Compound	Case	Method	Total magnetic moment per cell [μB]	Maximum local spin moment [μB]
HP-clinoenstatite magnesium metasilicate	Bi replacing Si (BiSi), 1 in every 8 substituted	PBEsol	1	0.255